W at an Cu site in a-Cu50Ta50, mean of the per-site values; PBEsol on r²SCAN geometries (remark: the same calculation in r2SCAN missed its lab check; a learned potential made the glass; only 1 site gave a value; sites were chosen for an easy hop of the host's atom); activation energy of the vacancy hop relative to Cu's own (barrier difference less binding) 0.14 eV
Al at an Cu site in a-Cu50Ta50, mean of the per-site values; PBEsol on r²SCAN geometries (remark: the same calculation in r2SCAN missed its lab check; a learned potential made the glass; only 2 sites gave a value; sites were chosen for an easy hop of the host's atom); activation energy of the vacancy hop relative to Cu's own (barrier difference less binding) -0.24 eV
Au on Cu's site in amorphous Cu50Ta50, mean over sites; PBEsol on r²SCAN geometries (remark: the same calculation in r2SCAN missed its lab check; a learned potential made the glass; only 2 sites gave a value; sites were chosen for an easy hop of the host's atom); activation energy of the vacancy hop relative to Cu's own (barrier difference less binding) -0.27 eV
Mo on Cu's site in amorphous Cu50Ta50, mean over sites; r2SCAN meta-GGA (remark: this method missed its lab check; a learned potential made the glass; only 1 site gave a value; sites were chosen for an easy hop of the host's atom); activation energy of the vacancy hop relative to Cu's own (barrier difference less binding) 0.07 eV
Ag at an Cu site in a-Cu50Ta50, mean of the per-site values; RPBE on r²SCAN geometries (remark: the same calculation in r2SCAN missed its lab check; a learned potential made the glass; only 2 sites gave a value; sites were chosen for an easy hop of the host's atom); activation energy of the vacancy hop relative to Cu's own (barrier difference less binding) -0.35 eV
Ta on Cu's site in amorphous Cu50Ta50, mean over sites; r2SCAN meta-GGA (remark: this method missed its lab check; a learned potential made the glass; only 1 site gave a value; sites were chosen for an easy hop of the host's atom); activation energy of the vacancy hop relative to Cu's own (barrier difference less binding) -0.25 eV
Mo at an Cu site in a-Cu50Zr50, mean of the per-site values; PBEsol on r²SCAN geometries (remark: the same calculation in r2SCAN missed its lab check; a learned potential made the glass; some hops end in hardly any well; some hops differ from the host atom's; only 1 site gave a value; sites were chosen for an easy hop of the host's atom); activation energy of the vacancy hop relative to Cu's own (barrier difference less binding) -0.51 eV
Ru on Cu's site in amorphous Cu50Ta50, mean over sites; RPBE on r²SCAN geometries (remark: the same calculation in r2SCAN missed its lab check; a learned potential made the glass; only 2 sites gave a value; sites were chosen for an easy hop of the host's atom); activation energy of the vacancy hop relative to Cu's own (barrier difference less binding) 0.07 eV